Simulation summary

Calculations on Co3Ir (space group P-6m2, No. 187) with r2SCAN meta-GGA yield a Vzz at the Ir nucleus of 2.48 ×10²¹ V/m², an asymmetry parameter η of the Ir EFG tensor of 0.00, an abs(CQ) for Ir of 48.9 MHz and a highest Ir NQR frequency of 24.5 MHz.

Calculations on HfAu2Zn (space group P63/mmc) with r2SCAN meta-GGA yield a Vzz at the Au nucleus of -1.28 ×10²¹ V/m² and an asymmetry parameter η of the Au EFG tensor of 0.00.

With r2SCAN meta-GGA, we obtain for AuBi (space group Cmcm, No. 63) a Vzz at the Au nucleus of 5.95 ×10²¹ V/m², an asymmetry parameter η of the Au EFG tensor of 0.33, an abs(CQ) for Au of 78.7 MHz and a highest Au NQR frequency of 40.0 MHz.

With r2SCAN+rVV10, we obtain for Ag2HgIBr3 (space group Cm, No. 8) a Vzz at the Hg nucleus of -31.0 ×10²¹ V/m², an asymmetry parameter η of the Hg EFG tensor of 0.04, an abs(CQ) for Hg of 290 MHz and a highest Hg NQR frequency of 145 MHz.

With r2SCAN+rVV10, we obtain for AuTe2F (space group Cm) a Vzz at the Au nucleus of 31.1 ×10²¹ V/m², an asymmetry parameter η of the Au EFG tensor of 0.24, an abs(CQ) for Au of 411 MHz and a highest Au NQR frequency of 207 MHz.

With r2SCAN meta-GGA, we obtain for Ru3Rh3Pt (space group P6_3/m, No. 176) a Vzz at the Pt nucleus of -1.31 ×10²¹ V/m² and an asymmetry parameter η of the Pt EFG tensor of 0.00.

With r2SCAN meta-GGA, we obtain for CaTaNbIr2 (space group I-4m2) a Vzz at the Ir nucleus of -26.9 ×10²¹ V/m², an asymmetry parameter η of the Ir EFG tensor of 0.07, an abs(CQ) for Ir of 530 MHz and a highest Ir NQR frequency of 265 MHz.

With r2SCAN meta-GGA, we obtain for Sc4AuC2Bi (space group P-6m2, No. 187) a Vzz at the Au nucleus of 2.09 ×10²¹ V/m², an asymmetry parameter η of the Au EFG tensor of 0.00, an abs(CQ) for Au of 27.7 MHz and a highest Au NQR frequency of 13.8 MHz.

With r2SCAN meta-GGA, we obtain for LaCeCu2O2S2 (space group P4mm, No. 99) a Vzz at the La nucleus of 5.03 ×10²¹ V/m², an asymmetry parameter η of the La EFG tensor of 0.14, an abs(CQ) for La of 25.0 MHz, a highest La NQR frequency of 5.35 MHz, a Vzz at the Cu nucleus of 0.81 ×10²¹ V/m² and an asymmetry parameter η of the Cu EFG tensor of 0.58.

With r2SCAN meta-GGA, we obtain for Ta4PtSi (space group P4/mcc, No. 124) a Vzz at the Pt nucleus of -11.5 ×10²¹ V/m² and an asymmetry parameter η of the Pt EFG tensor of 0.00.

With r2SCAN meta-GGA, we obtain for LaPd4Au2 (space group I4/mmm, No. 139) a Vzz at the La nucleus of -1.69 ×10²¹ V/m², an abs(CQ) for La of 8.41 MHz and a highest La NQR frequency of 1.80 MHz.

With r2SCAN+rVV10, we obtain for Y5AuTe4 (space group I4/m, No. 87) a Vzz at the Au nucleus of -18.2 ×10²¹ V/m², an asymmetry parameter η of the Au EFG tensor of 0.00, an abs(CQ) for Au of 241 MHz and a highest Au NQR frequency of 121 MHz.

Calculations on KHgNbBr6 (space group P-31c, No. 163) with r2SCAN+rVV10 yield a Vzz at the Hg nucleus of 2.76 ×10²¹ V/m² and an asymmetry parameter η of the Hg EFG tensor of 0.00.

With r2SCAN meta-GGA, we obtain for Ca2Ir3PtGe4 (space group P-4m2, No. 115) a Vzz at the Pt nucleus of 9.43 ×10²¹ V/m² and an asymmetry parameter η of the Pt EFG tensor of 0.00.

Calculations on LaIrAl4Si2 (space group P4/mmm, No. 123) with r2SCAN meta-GGA yield a Vzz at the Si nucleus of 0.59 ×10²¹ V/m².

Calculations on La4AuBr5 (space group C2/m, No. 12) with r2SCAN+rVV10 yield a Vzz at the Au nucleus of -36.1 ×10²¹ V/m², an asymmetry parameter η of the Au EFG tensor of 0.76, an abs(CQ) for Au of 477 MHz and a highest Au NQR frequency of 261 MHz.

With r2SCAN meta-GGA, we obtain for La2Y2Pt3 (space group I2_13, No. 199) a Vzz at the Pt nucleus of 27.8 ×10²¹ V/m² and an asymmetry parameter η of the Pt EFG tensor of 0.94.

With r2SCAN meta-GGA, we obtain for Ti2MnFeIr2Al2 (space group P-4m2, No. 115) a Vzz at the Mn nucleus of -0.08 ×10²¹ V/m².

Calculations on BaAu2Zn3 (space group P6/mmm, No. 191) with r2SCAN meta-GGA yield a Vzz at the Au nucleus of -11.7 ×10²¹ V/m² and an asymmetry parameter η of the Au EFG tensor of 0.00.

With r2SCAN meta-GGA, we obtain for Nb12PtSn3 (space group Pmmm, No. 47) a Vzz at the Pt nucleus of -3.67 ×10²¹ V/m² and an asymmetry parameter η of the Pt EFG tensor of 0.69.

Calculations on NiRhPt (space group I4mm, No. 107) with r2SCAN meta-GGA yield a Vzz at the Pt nucleus of 4.23 ×10²¹ V/m² and an asymmetry parameter η of the Pt EFG tensor of 0.00.

Calculations on CaPt2Zn3 (space group P6/mmm, No. 191) with r2SCAN meta-GGA yield a Vzz at the Pt nucleus of 16.1 ×10²¹ V/m² and an asymmetry parameter η of the Pt EFG tensor of 0.43.

Calculations on PtZnSi (space group Pnma, No. 62) with r2SCAN meta-GGA yield a Vzz at the Pt nucleus of -18.9 ×10²¹ V/m² and an asymmetry parameter η of the Pt EFG tensor of 1.

With r2SCAN meta-GGA, we obtain for Zr2Ir2Ga (space group C2/c, No. 15) a Vzz at the Ir nucleus of 32.7 ×10²¹ V/m² and an asymmetry parameter η of the Ir EFG tensor of 0.88.